| Crystal | System | Theory | Remark | Result |
|---|---|---|---|---|
| OH-terminated α-cristobalite SiO2(101) with 4.9 single Si-OH groups per nm² | band of the torsion of CH3 bonded to N (mixed with the skeletal bend at Hf bonded to three N and two O; skeletal bend at N bonded to two C and Hf; one mode per cell) at the reacting site after the step O-H* + HfCp(NMe2)3 → O-Hf(NMe2)3* + CpH, 1.6 nm² cell | PBEsol | not checked against measurements; the product may have lower forms; less sure, as it couples to atoms that were held; rough, from few k-points | absolute IR intensity A per cell (E ∥ surface, both directions summed) 46 km/mol |
| bare Mo(110) | band of the in-plane vibration of H bonded to three Mo (the lower in wavenumber of 2 such; one mode per cell) at the reacting site after the step C5H5* → C5H4* + H* (earlier: Cp is adsorbed alone), 1.1 nm² cell | r2SCAN+rVV10 | not checked against measurements; the product may have lower forms | infrared intensity I_⊥ (per cell, field perpendicular to the surface plane) 0.3 km/mol |
| amorphous InGaZnO4 with 6.9 OH per nm² | band of the C-C stretch of CH3 bonded to C (one mode per cell) at the reacting site after the step O-H* + ZnEt2 → O-ZnEt* + C2H6, 1.2 nm² cell | rev-vdW-DF2 | not checked against measurements; one small patch, and a learned potential made the glass; the product may have lower forms | infrared intensity I_⊥ (per cell, field perpendicular to the surface plane) 0.0 km/mol |
| hydrogen-terminated silicon (100)-(2×1) with one hydrogen atom at each end of every dimer | band of the C-H stretch of CH bonded to two C and Ru (5 modes per cell) at the reacting site after the step Si-H* + RuCp2 → Si-Ru(C5H5)* + CpH, 1.2 nm² cell | rev-vdW-DF2 | not checked against measurements; the product may have lower forms | infrared intensity I_⊥ (per cell, field perpendicular to the surface plane) 0.5 km/mol |
| (0001) surface of β-Si3N4 bearing 6.0 NH2 and 6.0 NH per square nanometer | band of the Si-N stretch of NH2 bonded to Si (2 modes per cell) at the reacting site before the step N-H* + SiMe3Cl → N-SiMe3* + HCl, 1.5 nm² cell | PBEsol | not checked against measurements | infrared intensity I_⊥ (per cell, field perpendicular to the surface plane) 35 km/mol |
| bare Ru(0001) | band of the antisymmetric C-H stretch of CH3 bonded to C (4 modes per cell) at the reacting site before the step ZnEt* → Zn* + Et* (earlier: ZnEt2 dissociates at its bond to Et), 1.0 nm² cell | PBEsol | not checked against measurements | infrared intensity I_⊥ (per cell, field perpendicular to the surface plane) 9.1 km/mol |
| hydroxylated α-Al2O3(0001) slab bearing 15.3 bridging OH per square nanometer of surface | band of the bend of OH bonded to two Al (the 3rd highest in wavenumber of 3 such; one mode per cell) at the reacting site after the step O-SiMe3* + Al2Me6 → O-Al2Me5* + SiMe4 (earlier: SiMe3(NMe2) binds at O-H and loses NMe2 as HNMe2), 1.4 nm² cell | rev-vdW-DF2 | not checked against measurements; the product may have lower forms; less sure, as it couples to atoms that were held | infrared intensity I_⊥ (per cell, field perpendicular to the surface plane) 23 km/mol |
| OH-covered monoclinic HfO2(-111) (2.3 terminal OH nm⁻², 2.3 bridging OH nm⁻²) | band of the Hf-O stretch of OH bonded to Hf (mixed with the torsion of OH bonded to Hf; one mode per cell) at the reacting site before the step O-H* + InMe3 → O-InMe2* + CH4, 1.3 nm² cell | PBEsol | not checked against measurements; rough, from few k-points | absolute IR intensity A per cell (E ∥ surface, both directions summed) 26 km/mol |